First-principles data

GaIn₇Sb₅As₃ in P3m1, trigonal, at 2 GPa; r²SCAN; (V − V_0)/V_0 -3.788 %
SrHSeBr in P6₃mc, hexagonal; N12; computed minimum direct band gap 3.446 eV
V₄Mn₅Ti₃Zr₄ in I4mm, tetragonal; PBEsol (remark: doubtful); largest on-site spin moment 0.545 Bohr magnetons
C₁₄H₁₄N₄O₆ in P1̄, triclinic, +1.5% uniaxial strain along [100]; HISS; computed minimum direct band gap 4.309 eV